Crystal	Symmetry	Theory	Remark	ΔE relative to P63/m [meV per atom]
gamma-N4Si3	#227	SevenNet-l3i5 (machine-learned potential)	-	147.6
gamma-Ge3N4	#227	DFT-PBEsol	doubtful: it includes the strain energy of another functional's geometry	20.30